First-principles data

1. tetragonal Ba2IrGaN (P4/mmm, No. 123): vdW-DF3-opt1 density of states within about 0.4 eV of the Fermi level 0.602 states/eV per atom
2. tetragonal MoCuAl4 (P4/mmm, No. 123), Co-for-Cu substitution, 1/4 substitution: HSE06 density of states within about 0.4 eV of the Fermi level 0.412 states/eV per atom
3. trigonal HfZr3Sb2As2 (P3m1, No. 156), neutral O interstitial, calculated in a cell of 32 atoms: AM05 density of states within about 0.4 eV of the Fermi level 0.350 states/eV per atom
4. monoclinic In8Si3GeO4 (C2, No. 5): OFR2 (remark: doubtful: the average over energy may be far from the value at the Fermi level itself, and can even change the other way) density of states within about 0.4 eV of the Fermi level 0.141 states/eV per atom